First-principles data

Formula; Symmetry; Case; Functional; Result
SnNi; Pm-3m, No. 221; -; LDA; "density of states within about 0.2 eV of the Fermi level 0.524 states/eV per atom; mean Fermi velocity 6.156 10⁵ m/s; shear modulus (Hill average) 11.48 GPa; Young's modulus (Hill average) 33.57 GPa; elastic constant C11 181.5 GPa; elastic constant C12 130.6 GPa"
ordered Ga0.8Al0.2N; I-4m2, No. 119; +1.5% (100) biaxial strain; PBE; mean electron mass 0.17 m_e
Si3CGe2; P3m1, No. 156; -; PET-OMat-S (machine-learned potential); energy of formation 0.32 eV/atom
Cd3SnSe2Te2; C2/m, No. 12; +2% (001) biaxial strain; PBEsol; volume 26.2 Å³/atom
ordered Ba0.5Ca0.5SnO3; Pm, No. 6; -; SevenNet-l3i5 (machine-learned potential); volume 14.2 Å³/atom
Zr4HfO10; R-3m; +2% biaxial strain in the (0001) plane; PBEsol; "lattice constant a 3.649 Å; lattice constant c 42.80 Å; density 7.099 g/cm³; mean distance to the nearest neighbour 2.160 Å; shortest distance from Hf to its first shell of neighbours 2.147 Å; longest distance from Hf to its first shell of neighbours 2.214 Å"
Pd3As; I-4, No. 82; -; rSCAN; density of states within about 0.4 eV of the Fermi level 0.414 states/eV per atom
ZrTiCaPbO6; F-43m, No. 216; -; r²SCAN; volume 13.0 Å³/atom